DFT results

- Ca4ZnAl (space group #123): r2SCAN meta-GGA mean density of states in a window of roughly ±0.2 eV centred on EF 0.696 states/eV per atom
- Al7As5Sb2 (space group #160), neutral V_Al (site 6 of 7), 42-atom supercell, referenced to the pure elements: SevenNet-l3i5+D3(BJ) (machine-learned potential) E_f 0.80 eV